Simulation summary

crystal  symmetry  case  method  remark  result  experimental value
Ba2NF  No. 166  under biaxial strain of +1.6% in the (0001) plane  PBEsol  -  computed energy band gap 0.87 eV  -
Ga2CrS4  No. 164  under biaxial strain of +0.75% in the (0001) plane  r²SCAN+rVV10  without LO-TO splitting  maximum zone-center phonon frequency (no LO-TO splitting) 379 cm⁻¹  -
SnCuLaS3  No. 11  -  r2SCAN  doubtful: it relaxed to a cell whose proportions differ from the given one's by over 8%  m_h* (harmonic average over directions) 0.785 m_0  -
CoNaF6  No. 148  at the lattice parameters of NaIrF6  r²SCAN+rVV10  -  magnetization M 0.25 μB per atom  -
Zn2SiGeSe6  R3  +0.75% uniaxial strain along [0001]  r²SCAN+D3(BJ)  -  average lateral strain -0.046 %  -
ordered La2Se1.5S1.5  No. 26  -  PBEsol  -  computed energy band gap 0.68 eV  -
Ga3InAs2Sb2  No. 160  -  r2SCAN  -  cell parameter a 4.248 Å; cell length c 41.89 Å; mass density 5.459 g/cm^3; nearest-neighbor distance averaged over all atoms 2.551 Å  -
Ga2Ir2YMg  No. 164  -  PBEsol  without LO-TO splitting  maximum zone-center phonon frequency (no LO-TO splitting) 301 cm⁻¹  -
dicopper tin trisulfide  No. 9  at p = 6 GPa  PBEsol  without LO-TO splitting  maximum zone-center phonon frequency (no LO-TO splitting) 379 cm⁻¹  -
NiYP2  No. 119  -  optB88-vdW  -  average DOS within approximately ±0.2 eV of the Fermi level 0.328 states/eV per atom; average Fermi velocity 5.870 10⁵ m/s  -
ReNbSSe3  No. 156  -  rVV10  -  average DOS within approximately ±0.2 eV of the Fermi level 0.773 states/eV per atom; electron spin polarization in an energy window around E_F 7.71 %; G_VRH 21.40 GPa; VRH-averaged elastic modulus E 56.16 GPa; single-crystal elastic constant C11 112.0 GPa; single-crystal elastic constant C12 61.67 GPa  -
PCl3  P63  -  rVV10  -  V/N 28.2 Å^3/atom  -
indium orthovanadate-I  -  -  PBEsol  -  lowest optical phonon frequency at Γ (imaginary shown as negative) 40.67 cm⁻¹; one-third of the trace of the high-frequency dielectric tensor 4.151; polarization-averaged long-wavelength refractive index 2.037  -
Fe2V  No. 139  -  LDA  doubtful  magnetization M 1.08 μB per atom  -
ordered InP0.5Sb0.5  No. 12  -  HSE06  -  compression modulus 66 GPa  -
Zn2BeSe3  No. 156  at p = 1 GPa  HSE06  -  V/N 20.8 Å^3/atom  -
B2 MnPd  Pm-3m  +2.4% biaxial strain in the (001) plane  TM  not the ground state  average DOS within approximately ±0.2 eV of the Fermi level 0.426 states/eV per atom; electron spin polarization in an energy window around E_F -39.24 %; largest on-site spin moment 3.963 μB; mean in-plane stress (negative in compression) 1.446 GPa  unstrained MnPd (P4/mmm): ordered moment = 4.4 μB (for Mn, neutron diffraction)
ZrAlNaO4  No. 82  -  HSE06  -  computed minimum direct energy gap 5.856 eV; m_h* (harmonic average over directions) 3.338 m_0  -
La3As2Bi  No. 164  -  SCAN  -  computed energy band gap 0.00 eV  -
CsCl2  No. 12  at the lattice parameters of CsBr2  PBE0  without LO-TO splitting  maximum zone-center phonon frequency (no LO-TO splitting) 470 cm⁻¹  -
PtLaP  No. 187  -  HSE06  -  computed energy band gap 0.00 eV  -
LiAuCa  No. 44  at the lattice parameters of CaAuAg  PBEsol  without LO-TO splitting  maximum zone-center phonon frequency (no LO-TO splitting) 348 cm⁻¹  -
Mg4GeSe3S2  No. 8  -  WC  -  m_h* (harmonic average over directions) 0.210 m_0  -
ferroelectric LiNbO3  R3c  -  MS-B86bl  -  formation energy from the elements -2.49 eV atom⁻¹  formation enthalpy = -1338 kJ/mol